First-principles data

We ran r²SCAN on rhombohedral Mn$_3$Co$_2$ (R$\bar{3}$m, No. 166) and found that its modulus of rigidity (G) is 79.3 GPa, its Young's modulus (Y) is 196 GPa, its Poisson ratio is 0.24, its volumetric mass density is 7.61 g/cm^3, its incompressibility K is 123 GPa and its A$_U$ is 1.7. We ran r2SCAN+rVV10 on tetragonal Ca$_2$LaBiN (P4/mmm, No. 123) and found that its reflectance at a wavelength of 450 nm is 32 %, its reflectance at a wavelength of 550 nm is 24 %, its reflectance at a wavelength of 633 nm is 19 % and its reflectance at a wavelength of 650 nm is 18 %.